First-principles data

With ωB97M-V with measured sublimation enthalpies and rev-vdW-DF2's formation energy of the solid, we obtain for the reaction Al(CH3CH(CH2)CH3)3(g) + Ir(CH2CHCH2)3(g) → IrAl(s) + 7 CH3CCH(g) + 7 H2(g) (remark: this method missed its lab check) a heat of reaction at 298 K (ΔH) of 12.15 eV.

With ωB97M(2) with measured sublimation enthalpies, we obtain for the reaction Ru(CH3)Cp(CO)2(g) + chd(g) → Ru(s) + C6H6(g) + CpH(g) + 2 CO(g) + CH4(g) (chd: 1,3-cyclohexadiene) (remark: the same calculation in ωB97M-V missed its lab check) a heat of reaction at 298 K (ΔH) of 0.51 eV.

Calculations on the reaction Ni(CH2CHCH2)Cp(g) + 4 SiH3Cl(g) → NiSi2(s) + CpH(g) + CH3CHCH2(g) + 2 SiCl2(g) + 5 H2(g) with ωB97M-V with measured sublimation enthalpies and rev-vdW-DF2's formation energy of the solid (remark: this method missed its lab check) yield a heat of reaction at 298 K (ΔH) of -0.17 eV.

With CCSD(T) with measured sublimation enthalpies, we obtain for the reaction MoO2F2(g) + 3/2 Si2H6(g) → Mo(s) + SiF2(g) + 2 SiO(g) + 9/2 H2(g) a heat of reaction at 298 K (ΔH) of 0.32 eV.

Calculations on the reaction 3/2 Zn(C2H5)2(g) + 1/2 [RhCl3]2(g) → Rh(s) + 3/2 ZnCl2(g) + 3/2 C2H4(g) + 3/2 C2H6(g) with ωB97M-V with measured sublimation enthalpies (remark: this method missed its lab check) yield a heat of reaction at 298 K (ΔH) of -5.04 eV.

Calculations on the reaction IrCp(CO)2(g) + 5 (CH3)2NNH2(g) → Ir(s) + 5 CH3NCH2(g) + 5 HCN(g) + 2 CO(g) + 15/2 H2(g) with ωB97M-V with measured sublimation enthalpies (remark: this method missed its lab check) yield a heat of reaction at 298 K (ΔH) of 7.05 eV.

With ωB97M(2) with measured sublimation enthalpies, we obtain for the reaction Co(Me-amd)2(g) → Co(s) + 2 CH3CN(g) + C2H4(g) + 2 HCN(g) + 3 H2(g) (Me-amd: N,N'-dimethylacetamidinate) (remark: the same calculation in ωB97M-V missed its lab check) a heat of reaction at 298 K (ΔH) of 3.56 eV.

With ωB97M-V with measured sublimation enthalpies and rev-vdW-DF2's formation energy of the solid, we obtain for the reaction MoO2Br2(g) + 5 SiH3N(CH3)2(g) → MoSi2(s) + 5 CH3NCH2(g) + SiBr2(g) + 2 SiO(g) + 10 H2(g) (remark: this method missed its lab check) a heat of reaction at 298 K (ΔH) of 6.74 eV.

Calculations on the reaction Ti(CH3CH(CH3)O)4(g) + 4 SiHCl3(g) → TiSi2(s) + 2 SiCl4(g) + 4 CH3C(CH3)O(g) + 2 H2(g) + 4 HCl(g) with ωB97M-V with measured sublimation enthalpies and rev-vdW-DF2's formation energy of the solid (remark: this method missed its lab check) yield a heat of reaction at 298 K (ΔH) of 7.37 eV.

With CCSD(T) with measured sublimation enthalpies and rev-vdW-DF2's formation energy of the solid, we obtain for the reaction RuCp2(g) + 1/2 Si2H6(g) → RuSi(s) + 2 CpH(g) + 1/2 H2(g) a heat of reaction at 298 K (ΔH) of -1.07 eV.

With ωB97M-V with measured sublimation enthalpies and rev-vdW-DF2's formation energy of the solid, we obtain for the reaction Ti(N(CH3)2)4(g) + 7/2 [AlH(CH3)2]2(g) → TiAl2(s) + 4 Al(N(CH3)2)(CH3)2(g) + AlH2(CH3)(g) + 5 CH4(g) (remark: this method missed its lab check) a heat of reaction at 298 K (ΔH) of -1.88 eV.

Calculations on the reaction 3 Rh(C2H4)2Cp(g) + 8 SiH3Cl(g) → Rh3Si4(s) + 3 CpH(g) + 4 SiCl2(g) + 6 C2H4(g) + 21/2 H2(g) with ωB97M(2) with measured sublimation enthalpies and rev-vdW-DF2's formation energy of the solid (remark: the same calculation in ωB97M-V missed its lab check) yield a heat of reaction at 298 K (ΔH) of 1.59 eV.

With ωB97M(2) with measured sublimation enthalpies and rev-vdW-DF2's formation energy of the solid, we obtain for the reaction Rh(C2H4)2Cp(g) + Al(CH3)3(g) + 20/17 H2(g) → RhAl(s) + 19/17 CpH(g) + 2 C2H4(g) + 41/17 CH4(g) (remark: the same calculation in ωB97M-V missed its lab check) a heat of reaction at 298 K (ΔH) of -2.75 eV.

With ωB97M-V with measured sublimation enthalpies and rev-vdW-DF2's formation energy of the solid, we obtain for the reaction Sc(Me-amd)3(g) + 3 Al(C2H5)3(g) → Al3Sc(s) + 3 CH3CHNCH3(g) + 9 C2H4(g) + 3 HCN(g) + 6 H2(g) (Me-amd: N,N'-dimethylacetamidinate) (remark: this method missed its lab check) a heat of reaction at 298 K (ΔH) of 14.76 eV.

Calculations on the reaction Pt(CH2CHCH2)2(g) + SiH4(g) → PtSi(s) + 2 CH3CHCH2(g) + H2(g) with ωB97M(2) with measured sublimation enthalpies and rev-vdW-DF2's formation energy of the solid (remark: the same calculation in ωB97M-V missed its lab check) yield a heat of reaction at 298 K (ΔH) of -3.33 eV.

With ωB97M-V with measured sublimation enthalpies and rev-vdW-DF2's formation energy of the solid, we obtain for the net ALD reaction NbF5(g) + 13/2 SiH3Cl(g) → NbSi2(s) + 13/2 H2(g) + 13/4 SiH2Cl2(g) + 5/4 SiF4(g) (remark: this method missed its lab check) a heat of reaction at 298 K (ΔH) of -5.11 eV.